formula  method  remark  result
AlCl2/Mo(111)  RPBE//rev-vdW-DF2  the same calculation in rev-vdW-DF2 missed its lab check  E_f [reference phases: Al(s), HCl(g), H2(g)] -4.20 eV
cyclo[CH2CH2CH2CH2CH](ads) on NiAl(110), Al/Ni-terminated  RPBE//rev-vdW-DF2  the same calculation in rev-vdW-DF2 missed its lab check  formation energy referenced to gas-phase CH4 and H2 5.57 eV